crystal & symmetry & method & shear modulus [GPa] & Young's modulus [GPa] \\
\hline
Ba2PtAu & Amm2 & r²SCAN & 17 & 45 \\